First-principles data

Q: What does DFT-PBE give for the (0001) surface of MgAl2 (P-3m1) (7.2 Å film)?
A: The electronic density of states near the Fermi level (within about 0.2 eV) is 0.612 states/eV per atom.

Q: What does DFT (r2SCAN) give for the (110) surface of NbCo2Al (P4/mmm) (3.9 Å film)?
A: The electronic density of states near the Fermi level (within about 0.2 eV) is 0.958 states/eV per atom.

Task: estimate the DFT (r2SCAN) result for a thin film exposing the (101̄0) face of zirconium nitride (thickness ≈ 8 Å).
Answer: electronic density of states near the Fermi level (within about 0.2 eV) 0.373 states/eV per atom

Q: What does DFT-PBE give for Sc₂Pb (P6₃/mmc)?
A: The electronic density of states near the Fermi level (within about 0.2 eV) is 1.689 states/eV per atom.